compound	space group	measured	theory	result
SnSb2Te3	P3m1	-	r2SCAN+rVV10	mass density 6.42 g/cc; decomposition energy (negative if stable) 5 meV/atom; cohesive energy Ec 2.92 eV/atom; total DOS at the Fermi energy 0.02 per eV per atom
cubic boron monoarsenide	F-43m	density = 5.22 g/cm³	r2SCAN	mass density 5.20 g/cc; decomposition energy (negative if stable) 19 meV/atom; cohesive energy Ec 4.63 eV/atom